Compound  Space group  Method  Result
LiCr5S8  No. 216  DFT-r2SCAN  largest atomic magnetic moment 3.04 μ_B; spontaneous magnetization 0.69 T; absolute spin polarisation at the Fermi level 100 %; energy of the lowest non-ferromagnetic order relative to the ferromagnetic state 25 meV per magnetic atom
K2SnBi  No. 57  DFT-r2SCAN  formation enthalpy -0.5 eV atom⁻¹